{"formula": "tantalum niobium nitride (Ta₂NbN₃)", "sg": "Pmc2₁", "case": "neutral B interstitial defect, pure-element reservoirs, 24-atom supercell", "xc": "BLYP", "remark": "doubtful: it includes the strain energy of another functional's geometry", "E_form [eV]": 4.9}
{"formula": "orthorhombic lithium gallium sulfide", "case": "neutral Li-on-S antisite (site 1 of 2), pure-element reservoirs, 32-atom supercell", "xc": "GGA-PBEsol", "E_form [eV]": 2.1}
{"formula": "GeSi₂N₄", "sg": "Pm", "case": "neutral Ge vacancy defect (site 2 of 2), pure-element reservoirs, 28-atom supercell", "xc": "GGA-PBEsol", "E_form [eV]": 9.4}
{"formula": "FePCl", "sg": "Pmn2₁", "case": "neutral Fe interstitial, pure-element reservoirs, 24-atom supercell", "xc": "GGA-PBEsol", "remark": "doubtful: it includes the strain energy of another functional's geometry", "E_form [eV]": 0.3}
{"formula": "ordered WS₀.₅Se₁.₅", "sg": "P1̄", "case": "neutral Se vacancy defect (site 3 of 3), pure-element reservoirs, 24-atom supercell", "xc": "PET-OMat-S+D3(BJ) (machine-learned potential)", "E_form [eV]": 3.2}
{"formula": "ordered Sn₀.₂₅Si₀.₇₅O₂", "sg": "C2/m", "case": "neutral Si vacancy defect (site 2 of 2), pure-element reservoirs, 48-atom supercell", "xc": "r²SCAN", "E_form [eV]": 14.6}
{"formula": "hafnium niobium sulfide (HfNbS₄)", "sg": "P3̄m1", "case": "neutral S vacancy defect (next to 3 Hf), pure-element reservoirs, 24-atom supercell", "xc": "LDA", "remark": "doubtful: it includes the strain energy of another functional's geometry", "E_form [eV]": 4.5}
{"formula": "willemite-II silicon nitride", "case": "neutral Si-on-N antisite, 28-atom simulation cell, Si-rich chemical potentials", "xc": "rSCAN", "remark": "doubtful: it includes the strain energy of another functional's geometry", "E_form [eV]": 6.0}
{"formula": "hafnium titanium sulfide (Hf₂TiS₆)", "case": "neutral Hf vacancy defect in a sheet, pure-element reservoirs, 36-atom supercell", "xc": "GGA-PBEsol", "E_form [eV]": 9.0}
{"formula": "In₃P₂As", "sg": "Imm2", "case": "neutral As vacancy defect, pure-element reservoirs, 30-atom supercell", "xc": "GGA-PBE", "remark": "doubtful: it includes the strain energy of another functional's geometry", "E_form [eV]": 2.1}
{"formula": "Ti₂CN", "sg": "R3̄m", "case": "neutral N-on-C antisite, pure-element reservoirs, 28-atom supercell", "xc": "PET-MAD-S 1.6 (machine-learned potential)", "E_form [eV]": -1.8}
{"formula": "Li₂BiAsO₆", "sg": "R3", "case": "neutral Li-on-As antisite, pure-element reservoirs, 40-atom supercell", "xc": "GGA-PBE", "E_form [eV]": 6.5}
{"formula": "CSi₃", "sg": "Fmm2", "case": "neutral Si vacancy defect (next to 1 C), 32-atom simulation cell, C-rich chemical potentials", "xc": "GGA-PBE", "E_form [eV]": 1.5}
{"formula": "tantalum tungsten telluride (TaWTe₄)", "sg": "P6̄m2", "case": "neutral W vacancy defect, pure-element reservoirs, 24-atom supercell", "xc": "rev-vdW-DF2", "E_form [eV]": 2.3}
{"formula": "ZnCr2O4", "sg": "I41/amd", "case": "neutral O interstitial, 28-atom cell, from the pure elements", "xc": "GGA-PBE", "E_form [eV]": 2.3}
{"formula": "Ca-Cd compound CaCd₃", "sg": "Pm3̄m", "case": "neutral Cd vacancy defect, 32-atom simulation cell, Cd-rich chemical potentials", "xc": "GGA-PBE", "remark": "doubtful: it includes the strain energy of another functional's geometry", "E_form [eV]": 0.5}
{"formula": "beta-molybdenum ditelluride", "case": "neutral H interstitial defect, 24-atom simulation cell, Mo-rich chemical potentials", "xc": "PBE+D3(BJ)", "E_form [eV]": 0.5}
{"formula": "TaNbN2", "sg": "Pmma", "case": "neutral N vacancy (next to 2 Nb and 4 Ta), 32-atom cell, from the pure elements", "xc": "r²SCAN", "remark": "doubtful: it includes the strain energy of another functional's geometry", "E_form [eV]": 3.2}
{"formula": "α-magnesium sulphate", "case": "neutral S vacancy defect, pure-element reservoirs, 36-atom supercell", "xc": "r²SCAN", "E_form [eV]": 9.9}
{"formula": "Al₃PAs₂", "sg": "Imm2", "case": "neutral Al vacancy defect (next to 2 As and 2 P), pure-element reservoirs, 30-atom supercell", "xc": "PBE+D3", "remark": "doubtful: it includes the strain energy of another functional's geometry", "E_form [eV]": 4.7}
{"formula": "GaAl5Sb6", "sg": "Pm", "case": "neutral Ga-on-Al antisite (site 3 of 5), 24-atom cell, from the pure elements", "xc": "PET-MAD-S 1.6 (machine-learned potential)", "E_form [eV]": 0.1}
{"formula": "HfTaNb2N4", "sg": "Pmm2", "case": "neutral Nb-on-Hf antisite, 32-atom cell, from the pure elements", "xc": "vdW-DF-C09", "remark": "doubtful: it includes the strain energy of another functional's geometry", "E_form [eV]": 0.9}
{"formula": "ordered Sn₀.₁₂₅Si₀.₃₇₅Ge₀.₅", "sg": "Cm", "case": "neutral Si-on-Ge antisite (site 2 of 4), pure-element reservoirs, 32-atom supercell", "xc": "GGA-PBE", "remark": "doubtful", "E_form [eV]": 0.0}
{"formula": "rock-salt hafnium mononitride", "sg": "Fm3̄m", "case": "neutral N vacancy defect, 32-atom simulation cell, N-rich chemical potentials", "xc": "GGA-PBE", "remark": "doubtful: it includes the strain energy of another functional's geometry", "E_form [eV]": 3.3}